Calculated properties

Substitutional zirconium on the aluminum site adjacent to substitutional gallium on the aluminum site in α-alumina (R-3c) (charge 0, spin 1/2, about C1 symmetry, nucleus: Al with 6 O at 1.80 to 2.00 Å, 3.25 Å from the atom with the most spin) was studied in DD-PBE0 on HSE06 geometries (remark: this charge is never the stable one; the isotropic part lacks core polarization), where its isotropic hyperfine parameter a for ²⁷Al equals 14.3 MHz and its ²⁷Al anisotropic hyperfine constant b (A∥ = a + 2b) equals 0.80 MHz.

Within HSE, substitutional zinc on the aluminum site in aluminum nitride (AlN) (charge +1, spin 1, about Cs symmetry, nucleus: Al with 4 N at 1.87 to 1.91 Å, 1.91 Å from the atom with the most spin, mean of 3 alike) (remark: the isotropic part lacks core polarization) is found to have an isotropic hyperfine parameter a for ²⁷Al of -11.6 MHz and a ²⁷Al anisotropic hyperfine constant b (A∥ = a + 2b) of 0.60 MHz.